First-principles data

Formula, Case, Functional, Remark, Result
amorphous oxide with a metal composition of In:Ga:Zn = 5:1:3, "In atom (bonded to 6 O; 3.95 Å from the defect) at an O vacancy (charge 0; the missing O was bonded to 1 Ga and 2 Zn; nearest metals Ga at 1.6 Å, Zn at 1.7 Å, Zn at 1.8 Å, In at 3.0 Å and Ga at 3.4 Å)", LAK on r2SCAN geometries, "such values missed their lab check, which had only other elements; a learned potential made the glass", ¹¹⁵In nuclear quadrupole coupling constant (C_Q) -130 MHz
amorphous InGaZnO4 cooled from the melt at 3 K/ps, "In atom (bonded to 5 O and 1 H; to 6 O without the defect; 1.87 Å from the defect) at an O vacancy holding one H (charge -1; as H on metal; the missing O was bonded to 1 In, 1 Ga and 2 Zn; nearest metals Zn at 1.6 Å, Zn at 1.9 Å, Ga at 2.2 Å, In at 2.6 Å and Ga at 3.0 Å)", LAK on r2SCAN geometries, "such values missed their lab check, which had only other elements; a learned potential made the glass; metals trap two of the electrons, and in HSE06 such forms are almost never as stable as charge +1", ¹¹⁵In nuclear quadrupole coupling constant (C_Q) -348 MHz
amorphous oxide with a metal composition of In:Ga:Zn = 2:2:1, "In atom (bonded to 6 O at 2.10 to 2.50 Å), sample 8, generated by quenching, no defect introduced", DFT (r2SCAN), "such values missed their lab check, which had only other elements; a learned potential made the glass", ¹¹⁵In nuclear quadrupole coupling constant (C_Q) 186 MHz; EFG asymmetry parameter η 0.50
amorphous oxide with a metal composition of In:Ga:Zn = 3:1:2, "In atom (bonded to 5 O at 2.08 to 2.31 Å), sample 6, generated by quenching, no defect introduced", HSE06 on r2SCAN geometries, "such values missed their lab check, which had only other elements; a learned potential made the glass", ¹¹⁵In nuclear quadrupole coupling constant (C_Q) 230 MHz
amorphous ternary oxide containing indium and zinc in a mole ratio of 1 to 3, "In atom (bonded to 5 O; to 6 O without the defect; 3.98 Å from the defect) at interstitial H (charge +1; as a hydroxyl; nearest metals Zn at 2.4 Å, Zn at 2.5 Å, Zn at 2.5 Å, Zn at 2.5 Å and In at 2.6 Å)", DFT (r2SCAN), "such values missed their lab check, which had only other elements; a learned potential made the glass", ¹¹⁵In nuclear quadrupole coupling constant (C_Q) 273 MHz; EFG asymmetry parameter η 0.41
amorphous In-Zn oxide (In:Zn = 1:1), "In atom (bonded to 5 O; 3.91 Å from the defect) at an O vacancy holding two H (charge 0; as two H on metals; the missing O was bonded to 2 In and 1 Zn; nearest metals Zn at 1.9 Å, In at 2.0 Å, In at 2.1 Å, In at 3.1 Å and In at 3.4 Å)", HSE06 on r2SCAN geometries, "such values missed their lab check, which had only other elements; a learned potential made the glass; includes a lasting rearrangement of the glass", ¹¹⁵In nuclear quadrupole coupling constant (C_Q) -222 MHz
amorphous ternary oxide containing indium and gallium in a mole ratio of 3 to 1, "In atom (bonded to 6 O at 2.13 to 2.34 Å), sample 3, generated by quenching, no defect introduced", LAK on r2SCAN geometries, "such values missed their lab check, which had only other elements; a learned potential made the glass", ¹¹⁵In nuclear quadrupole coupling constant (C_Q) 218 MHz
amorphous In-Ga-Zn oxide (In:Ga:Zn = 4:1:1), "In atom (bonded to 5 O; 3.78 Å from the defect) at an O vacancy holding one H (charge +1; as H on metal; the missing O was bonded to 3 In and 1 Ga; nearest metals In at 2.2 Å, In at 2.3 Å, Zn at 2.8 Å, In at 2.8 Å and Ga at 3.3 Å)", HSE06 on r2SCAN geometries, "such values missed their lab check, which had only other elements; a learned potential made the glass", ¹¹⁵In nuclear quadrupole coupling constant (C_Q) -165 MHz
amorphous In-Zn oxide (In:Zn = 5:1), "In atom (bonded to 6 O at 2.13 to 2.24 Å), defect-free, quenched sample 1", r2SCAN with semicore states, "such values missed their lab check, which had only other elements; a learned potential made the glass", ¹¹⁵In nuclear quadrupole coupling constant (C_Q) -172 MHz
amorphous In-Ga-Zn oxide (In:Ga:Zn = 4:2:3), "In atom (bonded to 4 O at 2.01 to 2.07 Å), defect-free, quenched sample 3", HSE06 on r2SCAN geometries, "such values missed their lab check, which had only other elements; a learned potential made the glass", ¹¹⁵In nuclear quadrupole coupling constant (C_Q) 205 MHz
amorphous oxide with a metal composition of In:Ga:Zn = 2:1:1, "In atom (neighbours O at 2.03, 2.05, 2.07, 2.19 and 2.52 Å; nearest metal Ga at 3.07 Å; 3.07 Å from the defect) at interstitial H (charge +1; as a hydroxyl; nearest metals Zn at 2.5 Å, In at 2.5 Å, In at 2.6 Å, Ga at 2.7 Å and In at 3.1 Å)", HSE06 on r2SCAN geometries, "such values missed their lab check, which had only other elements; a learned potential made the glass", ¹¹⁵In nuclear quadrupole coupling constant (C_Q) 385 MHz; EFG asymmetry parameter η 0.59
amorphous In2O3, "In atom (bonded to 5 O at 2.12 to 2.18 Å), sample 1, generated by quenching, no defect introduced", LAK on r2SCAN geometries, "such values missed their lab check, which had only other elements; a learned potential made the glass; the sign means little, as η is near 1", ¹¹⁵In nuclear quadrupole coupling constant (C_Q) 144 MHz
amorphous oxide with a metal composition of In:Ga:Zn = 1:1:2, "In atom (neighbours O at 2.06, 2.10, 2.28 and 2.33 Å; H at 1.72 Å; nearest metal Zn at 3.06 Å; 1.72 Å from the defect) at an O vacancy holding two H (charge +2; as one H on metal and a hydroxyl; the missing O was bonded to 2 In and 2 Zn; nearest metals In at 2.0 Å, Zn at 2.5 Å, In at 2.8 Å, Zn at 3.1 Å and Zn at 3.5 Å)", HSE06 on r2SCAN geometries, "such values missed their lab check, which had only other elements; a learned potential made the glass; the sign means little, as η is near 1", ¹¹⁵In nuclear quadrupole coupling constant (C_Q) -372 MHz; EFG asymmetry parameter η 0.95
amorphous ternary oxide containing indium and gallium in a mole ratio of 1 to 1, "In atom (bonded to 6 O; 2.85 Å from the defect) at an O vacancy holding one H (charge +1; as H on metal; the missing O was bonded to 2 In and 2 Ga; nearest metals In at 2.2 Å, Ga at 2.4 Å, Ga at 2.4 Å, In at 2.8 Å and Ga at 3.4 Å)", DFT (r2SCAN), "such values missed their lab check, which had only other elements; a learned potential made the glass", ¹¹⁵In nuclear quadrupole coupling constant (C_Q) -299 MHz; EFG asymmetry parameter η 0.48
amorphous ternary oxide containing indium and gallium in a mole ratio of 1 to 5, "In atom (bonded to 5 O; 2.75 Å from the defect) at interstitial H (charge +1; as a hydroxyl; nearest metals Ga at 2.4 Å, Ga at 2.5 Å, In at 2.7 Å, Ga at 2.8 Å and Ga at 3.0 Å)", HSE06 on r2SCAN geometries, "such values missed their lab check, which had only other elements; a learned potential made the glass; the sign means little, as η is near 1", ¹¹⁵In nuclear quadrupole coupling constant (C_Q) 255 MHz
amorphous oxide with a metal composition of In:Ga:Zn = 5:1:6, "In atom (bonded to 5 O; to 6 O without the defect; 2.41 Å from the defect) at an O vacancy (charge +2; the missing O was bonded to 2 In and 2 Zn; nearest metals Zn at 2.3 Å, In at 2.4 Å, Zn at 2.5 Å, In at 2.6 Å and Zn at 3.0 Å)", LAK on r2SCAN geometries, "such values missed their lab check, which had only other elements; a learned potential made the glass", ¹¹⁵In nuclear quadrupole coupling constant (C_Q) 183 MHz
amorphous In-Ga-Zn oxide (In:Ga:Zn = 1:4:1), "In atom (with a share of the trapped electrons; neighbours O at 2.08, 2.16, 2.35 and 2.42 Å; nearest metal Ga at 2.67 Å; 1.68 Å from the defect) at an O vacancy (charge 0; the missing O was bonded to 1 In and 1 Ga; nearest metals Ga at 1.6 Å, In at 1.7 Å, Ga at 2.8 Å, Zn at 3.0 Å and Ga at 3.7 Å)", DFT (r2SCAN), "such values missed their lab check, which had only other elements; a learned potential made the glass", ¹¹⁵In nuclear quadrupole coupling constant (C_Q) -369 MHz; EFG asymmetry parameter η 0.64
amorphous oxide with a metal composition of In:Ga:Zn = 3:2:1, "In atom (bonded to 4 O; to 5 O without the defect; 3.11 Å from the defect) at an O vacancy holding one H (charge +1; as H on metal; the missing O was bonded to 2 In, 1 Ga and 1 Zn; nearest metals Ga at 1.9 Å, Zn at 2.5 Å, In at 2.7 Å, In at 3.1 Å and In at 3.6 Å)", HSE06 on r2SCAN geometries, "such values missed their lab check, which had only other elements; a learned potential made the glass; the sign means little, as η is near 1", ¹¹⁵In nuclear quadrupole coupling constant (C_Q) 211 MHz
amorphous oxide with a metal composition of In:Ga:Zn = 3:1:1, "In atom (bonded to 6 O at 2.06 to 2.37 Å), sample 2, generated by quenching, no defect introduced", HSE06 on r2SCAN geometries, "such values missed their lab check, which had only other elements; a learned potential made the glass", ¹¹⁵In nuclear quadrupole coupling constant (C_Q) -320 MHz
amorphous oxide with a metal composition of In:Ga:Zn = 10:1:1, "In atom (bonded to 6 O; 3.20 Å from the defect) at interstitial H (charge +1; as a hydroxyl; nearest metals In at 2.5 Å, In at 2.6 Å, In at 2.6 Å, In at 2.9 Å and In at 3.1 Å)", HSE06 on r2SCAN geometries, "such values missed their lab check, which had only other elements; a learned potential made the glass", ¹¹⁵In nuclear quadrupole coupling constant (C_Q) -145 MHz